DFT results

(1-ethyl-1,4-cyclohexadiene)(ethylbenzene)ruthenium adsorbed on bare amorphous HfO2 surface (1.19 nm² cell) was studied in transition-state theory on HSE06-D3(BJ)//r2SCAN+rVV10 (remark: not checked against measurements; one patch of a glass that a learned potential made), where its activation energy of non-dissociative desorption at 250 °C (Arrhenius) equals 1.86 eV, its log10 of the rate constant for non-dissociative desorption in s⁻¹ at 150 °C equals -3.7, its log10 of the rate constant for non-dissociative desorption in s⁻¹ at 250 °C equals 0.6, its log10 of the rate constant for non-dissociative desorption in s⁻¹ at 350 °C equals 3.5 and its log10 of the rate constant for non-dissociative desorption in s⁻¹ at 450 °C equals 5.5.